With DFT-PBE, we obtain for the (11-20) face of TiNbN2 (P-6m2, hexagonal) (8.8 Å film) (remark: doubtful: the run may have ended in a false, metastable or unconverged electronic or spin state) a work function of 3.98 eV.
With DFT-PBEsol, we obtain for the (001) face of ordered Ge0.4Si0.6 (C2/m, monoclinic) (16.0 Å film, hydrogen-capped) an electron affinity of 3.83 eV.
Calculations on a two-dimensional crystal of ordered MoSe1.5Te0.5 (Pmc21, orthorhombic) (2 layers) with DFT-PBE (remark: doubtful: it includes the strain energy of another functional's geometry) yield a cleavage energy of -0.10 J/m2.
Calculations on As-site Si (Si_As) (site 2 of 4) in GaAl5As6 (Pmm2, orthorhombic) (1 in 12) with PET-OMAD-S (machine-learned potential) yield a substitution energy of 1.54 eV.
Calculations on the (110) face of PtNiSi (F-43m, cubic) (5.8 Å film) with PET-OMat-S (machine-learned potential) yield a surface energy of 1.47 J/m2.
Calculations on AgAl (R-3m, rhombohedral) with DFT-PBE yield a volume of 16.9 Å³/atom.
With PBE+D3(BJ), we obtain for Br substituting for Se in Sn3S5Se (P3m1) (1 in 4) a lattice constant a of 3.702 Å, a lattice constant c of 17.67 Å, a mean distance from the doped site to its 3 nearest neighbours of 2.869 Å and a change in volume per atom of 0.643 %.
With DFT-PBE, we obtain for Si3P4 (P63/m, hexagonal) a formation energy of 0.07 eV/atom.
Calculations on N-site O (O_N) (site 4 of 4) in YSc6N7 (R-3m, rhombohedral) (4.76% O) with optB88-vdW yield a density of states within about 0.4 eV of the Fermi level of 0.072 states/eV per atom.
Calculations on the (11-20) face of MgZnSSe (P3m1, trigonal) (12.1 Å film) with HSE06@PBE yield a calculated band gap of 3.30 eV.
Calculations on a two-dimensional crystal of ordered In0.75Ga0.25Se (Cm, monoclinic) (2 layers) with PBE+D3(BJ) yield a mean distance to the nearest neighbour of 2.588 Å, a height between the outermost atoms of 13.62 Å and a mean spacing of the layers of 8.257 Å.
Calculations on the (11-20) surface of MgSiN2 (P3m1) (10.8 Å film) with DFT-PBEsol yield a surface energy of 0.90 J/m2.
With DFT-PBE, we obtain for the (111) face of fcc Ru (13.2 Å film) a surface energy of 2.35 J/m2.
Calculations on a neutral vacant Sb site (Va_Sb) (site 1 of 3) in BiSb7 (R3m, rhombohedral) (32-atom cell) with DFT-r2SCAN yield a mean outward shift of the defect site's first shell of neighbours of -0.340 Å and a largest shift of a host atom of 0.584 Å.
As measured, Cu2MnSn (Fm-3m) has a saturation moment per atom of 1.02 μB (printed as average moment per Mn atom). With DFT-PBEsol, we obtain for Cu2MnSn (Cmcm, orthorhombic) a net magnetic moment of 0.82 μB/atom.
Calculations on the (110) face of Co2PdNi (Pmmm, orthorhombic) (6.2 Å film) with DFT-r2SCAN yield a work function of 4.89 eV.